Calculated properties

formula & symmetry & case & theory & remark & surface energy [J/m²] \\
\hline
Pd2AuBi4(10-11) surface & #166 & 7.8 Å thin film & r²SCAN & - & 0.44 \\
Pt2AgGa2(100) surface & #127 & 11.1 Å thin film & HSE06 & doubtful: it includes the strain energy of another functional's geometry & 1.59 \\
HfGaAl(001) surface & #129 & 14.0 Å thin film & r2SCAN+D3(BJ)-ATM & - & 1.87 \\
Y2ZrSb3(110) surface & #139 & 12.0 Å thin film & GGA-PBEsol & - & 0.58 \\
Ca2Mn2P2N(010) surface & #12 & 5.5 Å thin film & GGA-PBEsol & - & 1.69 \\
Ag2InGaSe2Te2(100) surface & #5 & 9.3 Å thin film & PET-MAD-S 1.6 (machine-learned potential) & doubtful: the cells may differ in a second way, such as a distortion that only some of them made, so their differences needn't come from the stated change & 0.46 \\
LiFeAl2O6(010) surface & #12 & 12.6 Å thin film & r2SCAN+rVV10 & not the ground state; doubtful: it includes the strain energy of another functional's geometry & 1.68 \\
SrWO4(010) surface & #13 & 17.3 Å thin film & HISS & doubtful: it includes the strain energy of another functional's geometry & 0.49 \\
WPt2Ge3(110) surface & #26 & 10.1 Å thin film & PET-OMAD-S (machine-learned potential) & - & 1.62 \\
ScHf2Si2(100) surface & #127 & 10.5 Å thin film & HSE03+SOC & doubtful: it includes the strain energy of another functional's geometry & 2.17 \\
FrRbO4(010) surface & #12 & 8.5 Å thin film & HSE06 & doubtful: it includes the strain energy of another functional's geometry & 0.04 \\
CuCN2(100) surface & #63 & 4.5 Å thin film & MS0 & doubtful: it includes the strain energy of another functional's geometry & 0.55 \\
NaBGeO4 & I-4 & (100) surface, 4.8 Å film & r²SCAN & - & 0.55 \\
Ti4Mo(110) surface & #87 & 10.1 Å thin film & SCAN+rVV10 & doubtful: it includes the strain energy of another functional's geometry & 1.99 \\
CaPtAl & P-62m & (10-10) surface, 11.8 Å film & MS1 & doubtful: it includes the strain energy of another functional's geometry & 1.07 \\
FeAsO4(100) surface & #31 & 8.7 Å thin film & r²SCAN & not the ground state & 0.69 \\
Rh2NiIn3 & P-3m1 & (10-10) surface, 3.9 Å film & PET-OMat-S (machine-learned potential) & doubtful: this method may have relaxed the cell to another structure than the given one & 1.07 \\
V5Al2(001) surface & #12 & 19.9 Å thin film & r²SCAN & - & 2.65 \\
MoRuAl(110) surface & #107 & 10.4 Å thin film & HSE12s & doubtful: it includes the strain energy of another functional's geometry & 2.69 \\
BaPdCl4(010) surface & #60 & 12.4 Å thin film & r2SCAN+D3(BJ) & - & 0.34 \\
SrNi2ZnF8(100) surface & #65 & 10.2 Å thin film & PET-OMat-S (machine-learned potential) & - & 0.58 \\
Sc2InAlN4(110) surface & #123 & 4.4 Å thin film & r²SCAN & - & 1.09 \\
RbSnCl2I(110) surface & #11 & 9.2 Å thin film & r2SCAN+D3(BJ)-ATM & - & 0.15 \\
Ta4CoSi(101) surface & #124 & 3.9 Å thin film & HSE06 & doubtful: it includes the strain energy of another functional's geometry & 2.86 \\